First-principles data

DD-r²SCANH run on sellaite (magnesium fluoride) finished: lowest direct band-to-band transition energy minus band gap in DD-r2SCANH = 0.00 eV
DD-r²SCANH with spin-orbit coupling run on BaSeO3 in P21/m finished: lowest direct band-to-band transition energy minus band gap in DD-r2SCANH = 0.00 eV
DD-r²SCANH run on Ho2O2S in P-3m1 (remark: 4f levels left out) finished: lowest direct band-to-band transition energy minus band gap in DD-r2SCANH = 0.21 eV
DD-r²SCANH with spin-orbit coupling run on rhombohedral cadmium titanate finished: lowest direct band-to-band transition energy minus band gap in DD-r2SCANH = 0.10 eV
DD-r²SCANH with spin-orbit coupling run on silver thioarsenite (Ag3AsS3) in #15 finished: lowest direct band-to-band transition energy minus band gap in DD-r2SCANH = 0.08 eV
DD-r²SCANH with spin-orbit coupling run on CsGaS2-mC16 in C2/c finished: lowest direct band-to-band transition energy minus band gap in DD-r2SCANH = 0.00 eV
DD-r²SCANH with spin-orbit coupling run on ordered Mg0.4Zn0.6Te in #5 finished: lowest direct band-to-band transition energy minus band gap in DD-r2SCANH = 0.00 eV
DD-r²SCANH with spin-orbit coupling run on Y3AlSe6 in #36 finished: lowest direct band-to-band transition energy minus band gap in DD-r2SCANH = 0.02 eV
DD-r²SCANH with spin-orbit coupling run on defect chalcopyrite ZnGa2Te4 in I-4 finished: lowest direct band-to-band transition energy minus band gap in DD-r2SCANH = 0.08 eV
DD-r²SCANH with spin-orbit coupling run on Al2SiTe in #122 finished: lowest direct band-to-band transition energy minus band gap in DD-r2SCANH = 0.00 eV
DD-r²SCANH with spin-orbit coupling run on ordered Ta0.5Nb0.5O2 in #88 finished: lowest direct band-to-band transition energy minus band gap in DD-r2SCANH = 0.10 eV
DD-r²SCANH run on Mg2SCl2 in #164 finished: lowest direct band-to-band transition energy minus band gap in DD-r2SCANH = 0.23 eV
DD-r²SCANH with spin-orbit coupling run on Cu2ZnSiTe2Se2 in #5 finished: lowest direct band-to-band transition energy minus band gap in DD-r2SCANH = 0.00 eV
DD-r²SCANH with spin-orbit coupling run on MgCdTe2 in P-4m2 finished: lowest direct band-to-band transition energy minus band gap in DD-r2SCANH = 0.00 eV
DD-r²SCANH run on sodium sulphate (Na2SO4) in #227 finished: lowest direct band-to-band transition energy minus band gap in DD-r2SCANH = 0.00 eV
DD-r²SCANH run on fluoborite (Mg3(BO3)F3) finished: lowest direct band-to-band transition energy minus band gap in DD-r2SCANH = 0.00 eV
DD-r²SCANH run on SmInS3 in #26 (remark: 4f levels left out) finished: lowest direct band-to-band transition energy minus band gap in DD-r2SCANH = 0.12 eV
DD-r²SCANH with spin-orbit coupling run on ScBO2Se in #36 finished: lowest direct band-to-band transition energy minus band gap in DD-r2SCANH = 0.29 eV
DD-r²SCANH with spin-orbit coupling run on Zr2O(AsO4)2 in #12 finished: lowest direct band-to-band transition energy minus band gap in DD-r2SCANH = 0.12 eV
DD-r²SCANH with spin-orbit coupling run on Mg3Al2Se6 in R-3m finished: lowest direct band-to-band transition energy minus band gap in DD-r2SCANH = 0.00 eV
DD-r²SCANH with spin-orbit coupling run on antiperovskite Mg3AsN finished: lowest direct band-to-band transition energy minus band gap in DD-r2SCANH = 0.00 eV
DD-r²SCANH with spin-orbit coupling run on Li3Nb3TeO12 in #1 finished: lowest direct band-to-band transition energy minus band gap in DD-r2SCANH = 0.24 eV
DD-r²SCANH with spin-orbit coupling run on Sc2O2Se in #194 finished: lowest direct band-to-band transition energy minus band gap in DD-r2SCANH = 0.70 eV
DD-r²SCANH with spin-orbit coupling run on Ca3AlAs3 in #62 finished: lowest direct band-to-band transition energy minus band gap in DD-r2SCANH = 0.00 eV